Computed values

RPBE on r2SCAN+rVV10 geometries run on wurtzite Al0.67Sc0.33N(0001) film sandwiched between Si-terminated CoSi2(111) electrodes under short-circuit conditions, 8 cation planes thick, ordered alloy with zigzag chains of the rarer cation, fluorite-type CoSi2 strained to fit the film, abrupt single-domain model, polarized from bottom to top, with one N vacancy in the outermost layer at the bottom interface, one per 83 Å², neutral cell (remark: not checked against measurements; an electrode reconstructed) finished: VFE (uncorrected, relative to N2 at 0 K) = 1.81 eV